Calculated properties

Compound; Symmetry; System; Functional; Remark; Result
YNi2Zn3; P6/mmm, no. 191; -; r2SCAN; -; resistivity ρ at 300 K 12.8 μΩ cm
PdAuZn; Cm, no. 8; under biaxial strain of -0.75% in the (001) plane; PET-OMat-S (machine-learned potential); -; "strain energy 1.009 meV per atom; ⟨σ∥⟩ (tension positive) -1.340 GPa"
CaPtZn2; P4/mmm, no. 123; -; r2SCAN; doubtful; mean magnitude of the group velocity on the Fermi surface 8.031 10⁵ m/s
In2Al3As4Sb; Cm, no. 8; -; MACE-MPA-0 (machine-learned potential); without LO-TO splitting; highest phonon wavenumber at q = 0 (without LO–TO splitting) 331 cm⁻¹
HfSn2Se5Te; Cm, no. 8; -; r²SCAN+rVV10; -; "mass per unit volume 6.304 g cm⁻³; mean nearest-neighbor separation 2.701 Å; a 14.54 Å; lattice parameter b 3.784 Å; lattice parameter c 9.312 Å; conventional unit cell angle β 105.2 deg"
D022 NbPd3; -; [110]–[001] shear strain: +5.4%; optB86b-vdW; -; calculated band gap 0.00 eV
NaAu2Cl3; I4/mmm; -; r2SCAN; doubtful; mean atomic volume 24.9 Å^3/atom
Ge2S3Se; Pm; -; r²SCAN+rVV10; -; "mass per unit volume 4.296 g cm⁻³; mean nearest-neighbor separation 2.426 Å; a 5.981 Å; lattice parameter b 3.461 Å; lattice parameter c 5.983 Å; conventional unit cell angle β 90.01 deg"
NaSrBi; F-43m, no. 216; -; PET-MAD-S 1.6 (machine-learned potential); -; "lowest Γ-point phonon frequency excluding acoustic modes (imaginary reported as negative) 107.9 cm⁻¹; direction-averaged lattice contribution to the thermal conductivity at 300 K 2.911 W/mK; isotopically pure lattice thermal conductivity κ_pure at 300 K, averaged over x, y and z 2.914 W/mK"
GeSi7; I-42m, no. 121; under biaxial strain of +3% in the (001) plane; HSE06; -; calculated band gap 0.65 eV
ZrRuFeSn; F-43m, no. 216; -; PBEsol; -; E_form -0.43 eV atom⁻¹
Cu3SbS4; I-42m; on the lattice of Cu3SbSe4; r2SCAN; -; density of states within about 0.2 eV of the Fermi energy 0.329 states/eV per atom